Simulation summary

## cerium yttrium neptunium oxide (CeY2NpO8) (#47)
r2SCAN+U results
net spin moment: 0.08 μB/atom

## C17H15N2O2 (#9)
r2SCAN+rVV10 results
net spin moment: 0.03 μB/atom

## Ti3Ni4Al (P4/mmm)
DFT (r2SCAN) results
net spin moment: 0.00 μB/atom

## intermetallic Y6In3Al (#11)
DFT (r2SCAN) results
net spin moment: 0.00 μB/atom